bare Mo(110) versus amorphous Si₃N₄ with 4.3 NH₂ and 4.3 NH per nm², initial uptake of Mo(CO)6 after the inhibitor butylamine (100 Pa; a full layer wherever it stays), precursor pressure at the surface 10 Pa by transition-state theory on rev-vdW-DF2//r²SCAN+rVV10 (no better than guessing on published processes) (remark: this method missed its lab check on sticking probabilities; first steps on ideal surfaces, not a film's selectivity; one patch of a glass that a learned potential made; the slab has a lower form; this approach missed its lab check on selectivity; uptake on Si3N4 may be too low) -> log10 of the ratio of the uptake rate on Mo(110) to that on Si₃N₄ at 150 °C -33.9